Computed values

monoclinic TlSeS (space group P2₁/c) by r2SCAN -> average distance from the Tl site to its 5 nearest neighbors 2.798 Å